According to HSE06 hybrid DFT, the nitrogen-on-oxygen substitutional defect in InGaZnO4 (amorphous, low density, 5.24 g/cm³) (mean over 3 sites with 1 In + 1 Ga + 1 Zn around the replaced O) (remark: a learned potential made the glass; not checked against measurements, and a related check on crystals missed; a single hole may be bound too weakly) has a transition level below conduction band (+1/0) of 1.77 eV, a transition level below conduction band (0/-1) of 0.98 eV, a transition level above valence band (+1/0) of 0.83 eV and a transition level above valence band (0/-1) of 1.62 eV.